{"formula": "monoclinic (P21/c) Hf0.5Zr0.5O2 with Y on 3.12% of the cation sites, Ga on 3.12% of the cation sites and compensating vacancies on 1.56% of the O sites", "case": "stress-free, one quasi-random Hf15Zr15YGaO63 cell", "xc": "GGA-PBEsol", "remark": "not checked against measurements", "calculated bandgap energy (counting any defect levels) [eV]": 3.7}
{"formula": "quartz (SiO2)", "sg": "P3_221", "case": "C-Ge pair (CSi–GeSi), charge -1, spin 1/2, about C1 symmetry, nucleus: Ge with 4 O at 1.80 to 2.00 Å, part of the defect and with the most spin", "xc": "r²SCAN on HSE06 geometries", "remark": "this charge is never the stable one", "C_Q(⁷³Ge) [MHz]": 40.3, "spin-up minus spin-down electron count in the atom's Voronoi cell [electrons]": 0.455}